Computed values

We ran DFT (PBEsol) on MgZn$_{3}$Se$_{4}$ in Amm2, no. 38 and found that its orientationally averaged electronic relative permittivity ε$_{r}$,∞ is 6.280 and its isotropically averaged refractive index n(λ → ∞) is 2.506. When PtNiTe$_{4}$ in P2/m, no. 10 is calculated with r²SCAN+D3(BJ), the density of states within about 0.2 eV of the Fermi energy is 0.473 states/eV per atom. We ran LAK on BaCaBiH in P-6m2, no. 187 and found that its atomic volume is 30.7 Å³ per atom. We ran DFT (PBEsol) on Ag$_{2}$InBSe$_{4}$ in I-4, no. 82 and found that its harmonic average of the effective mass of holes over crystal directions is 0.611 m₀, its polycrystalline shear modulus in the Voigt-Reuss-Hill approximation is 15.94 GPa, its VRH-averaged elastic modulus E is 44.26 GPa, its elastic stiffness c11 is 85.09 GPa and its elastic stiffness c12 is 57.33 GPa. We ran BEEF-vdW on PtAu$_{2}$Hg in Cmm2, no. 35 and found that its density of states within about 0.4 eV of the Fermi energy is 0.345 states/eV per atom. We ran M05 on CsTlO2 in R-3m (-1.5% biaxial strain in the (0001) plane) and found that its theoretical direct band gap is 3.657 eV. As measured, HfO2 (P21/c) has a band gap of 5.7 eV (monoclinic). We ran hybrid DFT (HSE06) on monoclinic HfO$_{2}$ and found that its theoretical band-gap energy is 5.69 eV. When Li$_{2}$ScBiTe$_{4}$ in P2/m, no. 10 (on the lattice of Li2YBiTe4) is calculated with DFT (r2SCAN), the lowest Γ-point phonon frequency excluding acoustic modes (imaginary reported as negative) is 33.16 cm⁻¹.